Simulation summary

Within SevenNet-0 (machine-learned potential), zinc gallate (space group Cmcm) is found to have a volume of 10 Å³ per atom.
Within r2SCAN, Mg4WTe3O16 (space group C2) (-3% biaxial strain in the (001) plane) is found to have a volume of 10 Å³ per atom.